Computed values

## In1 Sc1 Se3 [Cmc21, No. 36]
HSE06 results
calculated monolayer energy gap: 1.68 eV

## As4 Mg1 Si2 Zn1 [I-4, No. 82], neutral vacant Mg site, at the Mg-rich extreme
r2SCAN results
formation energy without structural relaxation: 3.81 eV